Calculated properties

crystal & space group & functional & result \\
\hline
BiN$_{2}$F$_{3}$ & P2$_{1}$/m, monoclinic & r2SCAN+rVV10 & elastic constant C$_{46}$ 0.2 GPa \\
C$_{8}$H$_{10}$O$_{8}$P$_{2}$U & P2$_{1}$/c, monoclinic & r2SCAN+rVV10 & elastic constant C$_{11}$ 52.6 GPa; elastic constant C$_{12}$ 21.4 GPa; elastic constant C$_{13}$ 23.6 GPa; elastic constant C$_{22}$ 27.3 GPa; elastic constant C$_{23}$ 9.9 GPa; elastic constant C$_{33}$ 33.9 GPa \\
PtGeTe & Pca2$_{1}$, orthorhombic & DFT (r2SCAN) & elastic constant C$_{11}$ 249 GPa; elastic constant C$_{12}$ 59.0 GPa; elastic constant C$_{13}$ 57.2 GPa; elastic constant C$_{22}$ 227 GPa; elastic constant C$_{23}$ 52.8 GPa; elastic constant C$_{33}$ 255 GPa \\
Ba$_{2}$SnSbO$_{6}$ & Fm-3m, cubic & DFT (r2SCAN) & elastic constant C$_{11}$ 271 GPa; elastic constant C$_{12}$ 85.7 GPa; elastic constant C$_{44}$ 84.4 GPa \\
Y$_{6}$ScAl$_{2}$ & C2/m, monoclinic & DFT (r2SCAN) & elastic constant C$_{44}$ 36.4 GPa; elastic constant C$_{55}$ 19.1 GPa; elastic constant C$_{66}$ 46.1 GPa; elastic constant C$_{15}$ -12.0 GPa; elastic constant C$_{25}$ 6.3 GPa; elastic constant C$_{35}$ 8.1 GPa \\
GdFe3(BO3)4 & R32 & r2SCAN+U & elastic constant C$_{11}$ 337 GPa; elastic constant C$_{12}$ 188 GPa; elastic constant C$_{13}$ 111 GPa; elastic constant C$_{33}$ 214 GPa; elastic constant C$_{44}$ 50.3 GPa; elastic constant C$_{14}$ 28.6 GPa \\
K$_{3}$AsSe$_{3}$ & P2$_{1}$3, cubic & r2SCAN+rVV10 & elastic constant C$_{11}$ 29.6 GPa; elastic constant C$_{12}$ 10.4 GPa; elastic constant C$_{44}$ 8.4 GPa \\
Y$_{2}$ScRhGa$_{3}$Sn$_{2}$ & Amm2, orthorhombic & DFT (r2SCAN) & elastic constant C$_{44}$ 37.4 GPa; elastic constant C$_{55}$ 67.0 GPa; elastic constant C$_{66}$ 70.7 GPa \\